Calculations on InO<sub>3</sub>Si(10-11) surface (space group P-31m, no. 162) (O termination above O and In, from the bulk band edges) with HSE yield an electron affinity of 3.19 eV.

With r²SCAN, we obtain for D03 Fe<sub>3</sub>Ga(111) surface (half a layer of Fe termination above Ga) a work function of 4.27 eV.

Calculations on As<sub>3</sub>Ir(100) surface (space group Im-3, no. 204) (half a layer of As termination above As and Ir) with r²SCAN yield an outer atoms move out from slab middle (As) of -0.60 Å.

Calculations on neutral V<sub>Mn</sub> in NaCl-type MnN (in the manganese-rich limit) with r²SCAN yield a unrelaxed formation energy of 3.17 eV and a change of net moment of 4.7 μB.

Calculations on Ga<sub>N</sub> in Ga<sub>3</sub>N<sub>4</sub>Sc (space group Cm, no. 8) (Wyckoff site 2a, x = 0.31, y = 0, z = 0.3) with r2SCAN with HSE06 band edges (remark: further charges may be stable) yield a unpaired electrons (charge +4) of 0.00, a unpaired electrons (charge +3) of 1, a unpaired electrons (charge +2) of 0.00, a unpaired electrons (charge +1) of 1, a unpaired electrons (charge 0) of 2 and a unpaired electrons (charge -1) of 1.

Calculations on N<sub>Se</sub> in CuOSbSe<sub>2</sub>Sr (space group P2<sub>1</sub>/m, no. 11) (at (0.58, 0.25, 0.71) on a 2e lattice site) with r2SCAN with HSE06 band edges yield a transition level above valence band (0/-1) of 0.06 eV and a transition level below conduction band (0/-1) of 1.81 eV.

Calculations on BaMgPSbSr(100) surface (space group Cmc2<sub>1</sub>, no. 36) (BaMgPSbSr termination above BaMgPSbSr) with r2SCAN+rVV10 yield a surface energy of 0.91 J/m2.

With r²SCAN, we obtain for FeSi-type RuSi(111) surface (space group P2<sub>1</sub>3, no. 198) (Si termination above 3 Ru, from the bulk band edges) an ionization energy of 5.08 eV.

With r²SCAN, we obtain for RhRuSnZn(111) surface (space group F-43m, no. 216) (Rh termination above Sn) a work function of 4.67 eV.

With r²SCAN, we obtain for a small hole polaron in GaLaO<sub>4</sub>Sr (space group I4mm, no. 107) a trapping energy of 0.59 eV, a level above valence band of 1.53 eV, a distortion energy of 0.94 eV and a hopping barrier of 0.18 eV.

Calculations on neutral V<sub>Sr</sub> in CrB-type SiSr (in the strontium-rich limit) with r²SCAN yield a formation energy of 1.98 eV.

Calculations on MnPS<sub>3</sub> (space group P-31m, no. 162) with r2SCAN+rVV10 yield an exfoliation energy of 15.7 meV/Å², an exfoliation energy of 50 meV/atom, an exfoliation energy from a better stacking of 16.4 meV/Å², a layer ionisation energy of 6.19 eV and a layer electron affinity of 4.12 eV.